compound	space group	case	theory	result
orthorhombic YNi2B2	No. 70	+2% [001] uniaxial strain	r²SCAN	longest distance from Y to its first shell of neighbours 3.572 Å; mean transverse strain -0.832 %
Y2In4O9	Cm	+2% biaxial strain in the (001) plane	r²SCAN	longest distance from Y to its first shell of neighbours 2.515 Å; strain normal to the (001) plane -1.553 %
orthorhombic Y3SiN	No. 63	-1% (001) biaxial strain	r²SCAN	longest distance from Y to its first shell of neighbours 2.446 Å; strain normal to the (001) plane 0.624 %
Y4N2STe2	C2/m	+0.8% uniaxial strain along [001]	HSE06	longest distance from Y to its first shell of neighbours 2.336 Å; mean transverse strain -0.212 %
orthorhombic YLu2Sc3Pd6	No. 71	-0.5% [001] uniaxial strain	r²SCAN	longest distance from Y to its first shell of neighbours 2.957 Å; mean transverse strain 0.174 %
triclinic Y3CuSe6	No. 2	-	r²SCAN	longest distance from Y to its first shell of neighbours 3.037 Å
monoclinic Y5O7	No. 12	+1.5% [010] uniaxial strain	r²SCAN	longest distance from Y to its first shell of neighbours 2.528 Å; mean transverse strain -0.341 %
Y6AgIn5	Cmmm	+1.6% uniaxial strain along [001]	r²SCAN	longest distance from Y to its first shell of neighbours 3.833 Å